According to r²SCAN, Al₆Ga₂Hf [No. 12] has an interband contribution to ε_2 at 3 eV of 22 and an interband contribution to ε_2 at 5 eV of 4.7. According to r²SCAN, In₆LaSr [No. 123] has an interband contribution to ε_2 at 0.5 eV of 52, an interband contribution to ε_2 at 0.75 eV of 62, an interband contribution to ε_2 at 1 eV of 54, an interband contribution to ε_2 at 1.25 eV of 47, an interband contribution to ε_2 at 1.5 eV of 35 and an interband contribution to ε_2 at 2 eV of 17. At the r²SCAN level, Pd₂YZn₄ [No. 136] shows an interband contribution to ε_2 at 3 eV of 12 and an interband contribution to ε_2 at 5 eV of 5.5. According to r²SCAN, B₃BeW₄ [No. 25] has an interband contribution to ε_2 at 0.5 eV of 72, an interband contribution to ε_2 at 0.75 eV of 41, an interband contribution to ε_2 at 1 eV of 34, an interband contribution to ε_2 at 1.25 eV of 27, an interband contribution to ε_2 at 1.5 eV of 24 and an interband contribution to ε_2 at 2 eV of 18. According to r²SCAN, Ga₂PtSc₂ [No. 127] has an interband contribution to ε_2 at 3 eV of 10 and an interband contribution to ε_2 at 5 eV of 11. According to r²SCAN, IrGa2 [Pnma] has an interband contribution to ε_2 at 0.5 eV of 6.2, an interband contribution to ε_2 at 0.75 eV of 5.9, an interband contribution to ε_2 at 1 eV of 8.2, an interband contribution to ε_2 at 1.25 eV of 9.3, an interband contribution to ε_2 at 1.5 eV of 8.8 and an interband contribution to ε_2 at 2 eV of 14. According to r²SCAN, Zn2Ga [Cmcm] has an interband contribution to ε_2 at 3 eV of 8.2 and an interband contribution to ε_2 at 5 eV of 1.3. According to r²SCAN+rVV10, Ba2YSe3 [C2/m] has an interband contribution to ε_2 at 0.5 eV of 5.4, an interband contribution to ε_2 at 0.75 eV of 1.9, an interband contribution to ε_2 at 1 eV of 1.1, an interband contribution to ε_2 at 1.25 eV of 0.66, an interband contribution to ε_2 at 1.5 eV of 0.39 and an interband contribution to ε_2 at 2 eV of 0.28. According to r²SCAN, Cu₃PdPt [No. 12] has an interband contribution to ε_2 at 3 eV of 10 and an interband contribution to ε_2 at 5 eV of 5.3. At the r²SCAN level, Ba₂Ga₄Pd₃Pt [No. 115] shows an interband contribution to ε_2 at 0.5 eV of 90, an interband contribution to ε_2 at 0.75 eV of 59, an interband contribution to ε_2 at 1 eV of 34, an interband contribution to ε_2 at 1.25 eV of 24, an interband contribution to ε_2 at 1.5 eV of 23 and an interband contribution to ε_2 at 2 eV of 11. According to r²SCAN+rVV10, MgSb₂Sr [No. 62] has an interband contribution to ε_2 at 0.5 eV of 15, an interband contribution to ε_2 at 0.75 eV of 18, an interband contribution to ε_2 at 1 eV of 14, an interband contribution to ε_2 at 1.25 eV of 12, an interband contribution to ε_2 at 1.5 eV of 15 and an interband contribution to ε_2 at 2 eV of 7.8. According to r²SCAN, Ca₂GeSi [No. 11] has an interband contribution to ε_2 at 0.5 eV of 5.4, an interband contribution to ε_2 at 0.75 eV of 7.4, an interband contribution to ε_2 at 1 eV of 9.9, an interband contribution to ε_2 at 1.25 eV of 5.7, an interband contribution to ε_2 at 1.5 eV of 4.3 and an interband contribution to ε_2 at 2 eV of 6.8. At the r²SCAN level, Ti3Nb4Mo2 [C2/m] shows an interband contribution to ε_2 at 3 eV of 19 and an interband contribution to ε_2 at 5 eV of 14. At the r²SCAN level, AgZn₂ [No. 63] shows an interband contribution to ε_2 at 0.5 eV of 44, an interband contribution to ε_2 at 0.75 eV of 26, an interband contribution to ε_2 at 1 eV of 21, an interband contribution to ε_2 at 1.25 eV of 20, an interband contribution to ε_2 at 1.5 eV of 18 and an interband contribution to ε_2 at 2 eV of 13. According to r²SCAN, Cu₈HfIn₃ [No. 160] has an interband contribution to ε_2 at 0.5 eV of 70, an interband contribution to ε_2 at 0.75 eV of 58, an interband contribution to ε_2 at 1 eV of 73, an interband contribution to ε_2 at 1.25 eV of 72, an interband contribution to ε_2 at 1.5 eV of 49 and an interband contribution to ε_2 at 2 eV of 25. At the r²SCAN level, GaHf₂Zn [No. 38] shows an interband contribution to ε_2 at 0.5 eV of 30, an interband contribution to ε_2 at 0.75 eV of 27, an interband contribution to ε_2 at 1 eV of 17, an interband contribution to ε_2 at 1.25 eV of 15, an interband contribution to ε_2 at 1.5 eV of 14 and an interband contribution to ε_2 at 2 eV of 11. At the r²SCAN level, Au₇Bi₂In₂Sn [No. 12] shows an interband contribution to ε_2 at 3 eV of 8.3 and an interband contribution to ε_2 at 5 eV of 4.7. According to r²SCAN, Y6C2O3N [C2/m] has an interband contribution to ε_2 at 0.5 eV of 1.1, an interband contribution to ε_2 at 0.75 eV of 0.31, an interband contribution to ε_2 at 1 eV of 0.13, an interband contribution to ε_2 at 1.25 eV of 0.12, an interband contribution to ε_2 at 1.5 eV of 1.0 and an interband contribution to ε_2 at 2 eV of 3.6. According to r²SCAN, Ca₂Ga₄SnZn₃ [No. 115] has an interband contribution to ε_2 at 0.5 eV of 33, an interband contribution to ε_2 at 0.75 eV of 24, an interband contribution to ε_2 at 1 eV of 19, an interband contribution to ε_2 at 1.25 eV of 19, an interband contribution to ε_2 at 1.5 eV of 26 and an interband contribution to ε_2 at 2 eV of 27. According to r²SCAN, Ag₆Si₂Sr [No. 123] has an interband contribution to ε_2 at 0.5 eV of 27, an interband contribution to ε_2 at 0.75 eV of 27, an interband contribution to ε_2 at 1 eV of 30, an interband contribution to ε_2 at 1.25 eV of 26, an interband contribution to ε_2 at 1.5 eV of 21 and an interband contribution to ε_2 at 2 eV of 15. At the r²SCAN level, BaLaSi₂Zn₂ [No. 164] shows an interband contribution to ε_2 at 3 eV of 13 and an interband contribution to ε_2 at 5 eV of 7.6. According to r²SCAN, AlPt₂Si [No. 11] has an interband contribution to ε_2 at 3 eV of 9.7 and an interband contribution to ε_2 at 5 eV of 8.5. At the r²SCAN level, Au₁₁Sc₃ [No. 71] shows an interband contribution to ε_2 at 0.5 eV of 102, an interband contribution to ε_2 at 0.75 eV of 67, an interband contribution to ε_2 at 1 eV of 37, an interband contribution to ε_2 at 1.25 eV of 24, an interband contribution to ε_2 at 1.5 eV of 17 and an interband contribution to ε_2 at 2 eV of 12. At the r²SCAN level, Ag4AuIn [Cmmm] shows an interband contribution to ε_2 at 0.5 eV of 85, an interband contribution to ε_2 at 0.75 eV of 53, an interband contribution to ε_2 at 1 eV of 17, an interband contribution to ε_2 at 1.25 eV of 9.5, an interband contribution to ε_2 at 1.5 eV of 8.2 and an interband contribution to ε_2 at 2 eV of 5.9.